{"formula": "hcp zinc", "sg": "No. 194", "case": "(101̄0) slab, 6.8 Å thick", "measured": "Zn (P63/mmc): mean surface energy = 0.83 J/m² (at melting point)", "xc": "LDA (VWN)", "remark": "doubtful: it includes the strain energy of another functional's geometry", "surface energy [J/m^2]": 1.0}
{"formula": "ZnAuLa₂", "sg": "No. 123", "case": "(110) slab, 10.7 Å thick", "xc": "DFT-PBE", "surface energy [J/m^2]": 0.8}
{"formula": "strontium disilicide (SrSi₂)", "sg": "No. 164", "case": "(112̄0) slab, 4.0 Å thick", "xc": "DFT-PBE", "remark": "doubtful: it includes the strain energy of another functional's geometry", "surface energy [J/m^2]": 0.7}
{"formula": "CsScF4", "sg": "I-4m2", "case": "(100) surface, 12.2 Å film", "xc": "DFT-PBEsol", "surface energy [J/m^2]": -0.1}